Calculated properties

PET-OMAD-S (machine-learned potential) gives Sr2SnO4 (P42/ncm) (+3.6% biaxial strain in the (001) plane, other dimensions held) a strain-induced change in total energy of 25.90 meV/atom and a mean in-plane stress σ_∥ (positive = tensile) of 7.147 GPa. r2SCAN meta-GGA predicts that Ag6SnSO8 (I41/amd) (-1% biaxial strain in the (110) plane) has a strain-induced change in total energy of 0.857 meV/atom and a mean in-plane stress σ_∥ (positive = tensile) of -0.795 GPa. r2SCAN meta-GGA predicts that Pb3CdSSe3 (P4mm) (-1% biaxial strain in the (001) plane) has a strain-induced change in total energy of 2.682 meV/atom and a mean in-plane stress σ_∥ (positive = tensile) of -1.395 GPa. WC predicts that cubic inverse perovskite Ca3GeO (+1% biaxial strain in the (001) plane) has a strain-induced change in total energy of 1.758 meV/atom and a mean in-plane stress σ_∥ (positive = tensile) of 1.401 GPa. DFT (PBEsol) predicts that AgCu3Zn4 (P4/mmm) (+0.75% uniaxial strain along [001]) (remark: doubtful: the k-mesh, or the interpolation on it, may be too coarse) has a strain-induced change in total energy of 0.086 meV/atom and a uniaxial stress σ (positive in tension) of 0.141 GPa. MS1 gives Au (gold) (Fm-3m) (-2.4% uniaxial strain along [110]) (remark: doubtful: the k-mesh, or the interpolation on it, may be too coarse) a strain-induced change in total energy of 1.188 meV/atom and a uniaxial stress σ (positive in tension) of -3.136 GPa. DFT (PBEsol) predicts that InGa3Al2N6 (C222) (-1% biaxial strain in the (001) plane) has a strain-induced change in total energy of 1.780 meV/atom and a mean in-plane stress σ_∥ (positive = tensile) of -2.465 GPa. r2SCAN meta-GGA gives Ga6Al2P5Sb3 (R3m) (+1.6% biaxial strain in the (11-20) plane, other dimensions held) a strain-induced change in total energy of 6.042 meV/atom and a mean in-plane stress σ_∥ (positive = tensile) of 2.582 GPa. DFT (PBEsol) predicts that Mg4Sc6HfZr (I4/mmm) (-2% biaxial strain in the (001) plane) (remark: doubtful) has a strain-induced change in total energy of 4.041 meV/atom. PET-OMat-S (machine-learned potential) gives Ta6NbWC4N4 (Fmm2) (+1% uniaxial strain along [010]) a strain-induced change in total energy of 1.796 meV/atom and a uniaxial stress σ (positive in tension) of 5.139 GPa. MACE-MPA-0 (machine-learned potential) predicts that weberite-type Ag2Te2O7 (-1.5% biaxial strain in the (001) plane) has a strain-induced change in total energy of 3.431 meV/atom and a mean in-plane stress σ_∥ (positive = tensile) of -2.669 GPa. r2SCAN meta-GGA predicts that CdZnSSe (P63mc) (+1% biaxial strain in the (10-10) plane) has a strain-induced change in total energy of 1.372 meV/atom and a mean in-plane stress σ_∥ (positive = tensile) of 1.048 GPa. SevenNet-l3i5 (machine-learned potential) predicts that Ca2Nb2SnGe (Cmcm) (+0.5% uniaxial strain along [010]) has a strain-induced change in total energy of 0.123 meV/atom and a uniaxial stress σ (positive in tension) of 0.335 GPa. vdW-DF2 predicts that CdGa4Sb4S (R3m) (+1.6% uniaxial strain along [11-20]) has a strain-induced change in total energy of 1.089 meV/atom and a uniaxial stress σ (positive in tension) of 0.787 GPa. SevenNet-l3i5 (machine-learned potential) gives Ru5NiSi6 (C2/m) (+1% uniaxial strain along [010]) a strain-induced change in total energy of 0.767 meV/atom and a uniaxial stress σ (positive in tension) of 1.927 GPa. MACE-MPA-0+D3(BJ) (machine-learned potential) predicts that C4Cl4S3 (P-1) (+0.75% biaxial strain in the (001) plane) (remark: doubtful: it relaxed to a cell whose proportions differ from the given one's by over 8%) has a strain-induced change in total energy of 0.117 meV/atom and a mean in-plane stress σ_∥ (positive = tensile) of 0.085 GPa.